First-principles data

We ran r²SCAN+rVV10 on RbK3Cu2As2 (No. 6) and found that its energy of formation is -0.4 eV per atom. We ran r²SCAN+rVV10 on CdSn2S3 (No. 44) and found that its nearest neighbours (Cd–S) is 2.54 Å and its nearest neighbours (Sn–S) is 2.65 Å. When Co2Pd9Cu (P4/mmm) is calculated with r2SCAN, the electrons per atom (filled shells, Co 3d) is 7.5, the band centre from the Fermi level (filled shells, Co 3d) is -2.87 eV, the electrons per atom (filled shells, Pd 4d) is 9.3, the band centre from the Fermi level (filled shells, Pd 4d) is -2.80 eV, the electrons per atom (filled shells, Cu 3d) is 9.8 and the band centre from the Fermi level (filled shells, Cu 3d) is -2.05 eV. We ran r2SCAN on Yb5Au3 (No. 140) and found that its permittivity at 633 nm (ε1) is -7.8 and its permittivity at 633 nm (ε2) is 16.